We ran GGA-PBEsol on neutral antisite bismuth on the antimony sublattice in a sheet of BiSbTe$_{3}$ (20-atom cell) and found that its height between the outermost atoms is 7.531 Å, its mean outward shift of the defect site's first shell of neighbours is 0.059 Å and its largest shift of a host atom is 0.088 Å.
When substitutional gallium on the tin site in a sheet of SnCuO$_{2}$ (25% Ga) is calculated with GGA-PBE, the height between the outermost atoms is 1.521 Å, the mean distance from the doped site to its 4 nearest neighbours is 1.913 Å and the change in area per atom is 3.408 %.
We ran GGA-PBE on neutral antisite bismuth on the tin sublattice in a sheet of SnBiSbTe$_{4}$ (28-atom cell) and found that its height between the outermost atoms is 11.24 Å, its mean outward shift of the defect site's first shell of neighbours is 0.014 Å and its largest shift of a host atom is 0.116 Å.
When neutral antisite tellurium on the antimony sublattice in a sheet of Sb$_{2}$Te$_{3}$ (35-atom cell) is calculated with GGA-PBE, the height between the outermost atoms is 7.436 Å, the mean outward shift of the defect site's first shell of neighbours is -0.003 Å and the largest shift of a host atom is 0.043 Å.
We ran GGA-PBEsol on a neutral missing scandium atom in a sheet of GeBiScTe$_{4}$ (28-atom cell) (remark: doubtful: the cell, or its vacuum, may be too small for this result) and found that its height between the outermost atoms is 10.92 Å, its mean outward shift of the defect site's first shell of neighbours is 0.158 Å and its largest shift of a host atom is 0.823 Å.
We ran GGA-PBE on a neutral missing cadmium atom in a sheet of CdCl$_{2}$ (36-atom cell) and found that its height between the outermost atoms is 2.973 Å, its mean outward shift of the defect site's first shell of neighbours is 0.143 Å and its largest shift of a host atom is 0.147 Å.
When substitutional selenium on the sulfur site (next to 2 Hf and 2 Te) in a sheet of ordered HfTe$_{1.5}$S$_{1.5}$ (8.33% Se) is calculated with GGA-PBE, the height between the outermost atoms is 6.942 Å, the mean distance from the doped site to its 4 nearest neighbours is 2.777 Å and the change in area per atom is 2.128 %.